Calculated properties

| Crystal | Case | Functional | Remark | Enthalpy at 298 K relative to the separated reactants [kJ/mol] |
|---|---|---|---|---|
| an intermediate of the gas-phase silylation Rh(acac)(cod) + Si2H6 → Rh(SiH3)(cod) + SiH3OC(CH3)(CHC(CH3)(O)) | singlet, whose only reacting bonds are the old Rh-O and the new Rh-Si; acac: acetylacetonate, cod: 1,5-cyclooctadiene | PBE0-D3(BJ)//ωB97X-D3(BJ) | not checked against measurements | -27.1 |
| reactant complex of the gas-phase protolysis Ru(C2H5)Cp(CO)2 + HCOOH → Ru(C2H5)(HCOO)(CO)2 + CpH | in the singlet electronic state | PBE0-D3(BJ)//ωB97X-D3(BJ) | not checked against measurements | -24.3 |
| reactant complex of the gas-phase ligand exchange Ru(Me-amd)2(CO)2 + AlH3 → RuH(Me-amd)(CO)2 + AlH2(Me-amd) | singlet; Me-amd: N,N'-dimethylacetamidinate | ωB97M-V//ωB97X-D3(BJ) | not checked against measurements | -123.8 |
| pre-abstraction complex for SnCl$_{4}$ + SiH$_{3}$ → SnCl$_{3}$ + SiH$_{3}$Cl (gas phase) | doublet spin state | PW6B95-D3(BJ)//ωB97X-D3(BJ) | not checked against measurements | -19.0 |
| intermediate species in the vapor-phase ligand exchange of NbF$_{5}$ with Al(CH$_{3}$)$_{3}$ producing Nb(CH$_{3}$)F$_{4}$ and Al(CH$_{3}$)$_{2}$F | 2S+1 = 1, both reactant-side and product-side bonds present | PBE0-D3(BJ)//ωB97X-D3(BJ) | not checked against measurements | -98.6 |
| exit-channel complex of the gas-phase Si(OCH$_{3}$)$_{3}$(CH$_{2}$CH$_{2}$CH$_{3}$) + Si(O)(OSiH$_{3}$)$_{3}$ → Si(OCH$_{2}$)(OCH$_{3}$)$_{2}$(CH$_{2}$CH$_{2}$CH$_{3}$) + Si(OH)(OSiH$_{3}$)$_{3}$ reaction | doublet; second reactant: a molecular model of a non-bridging oxygen, which is an Si-O radical; surface modeled: silica | r2SCAN-D4//ωB97X-D3(BJ) | not checked against measurements | -150.4 |
| initial complex formed between Mo(CO)5 and Si2H6 in the gas phase before the oxidative-addition step that yields Mo(SiH3)2(CO)5 | singlet spin state | r2SCAN-D4//ωB97X-D3(BJ) | not checked against measurements | -79.5 |
| reactant complex of the gas-phase ligand exchange SiH3N(CH3)2 + Al(N(CH3)2)3 → SiH2(N(CH3)2)2 + AlH(N(CH3)2)2 | in the singlet electronic state | r2SCAN-D4//ωB97X-D3(BJ) | not checked against measurements | -84.4 |
| pre-reactive complex for the silylation reaction ScBr$_{3}$ + SiH$_{2}$Cl$_{2}$ → Sc(SiHCl$_{2}$)Br$_{2}$ + HBr in the gas phase | in the singlet electronic state | r2SCAN-D4//ωB97X-D3(BJ) | not checked against measurements | -65.8 |
| the reactant complex of the gas-phase ligand exchange Al(CH3CH(CH3)O)(CH3)2 + BH3 → AlH(CH3)2 + BH2OCH(CH3)2 | singlet | r2SCAN-D4//ωB97X-D3(BJ) | not checked against measurements | -139.6 |
| the reactant complex of the gas-phase abstraction HfI4 + H → HfI3 + HI | doublet | PW6B95-D3(BJ)//ωB97X-D3(BJ) | not checked against measurements; strong spin-orbit coupling is left out | -39.0 |
| reactant complex of the gas-phase reaction Al(CH3CH(CH3)O)(CH3)2 + SiH(NH2)3 → AlH(CH3)2 + Si(NH2)3(OCH(CH3)2) | singlet; second reactant: a molecular model of a hydride on nitride; surface modeled: silicon nitride | PBE0-D3(BJ)//ωB97X-D3(BJ) | not checked against measurements | -111.5 |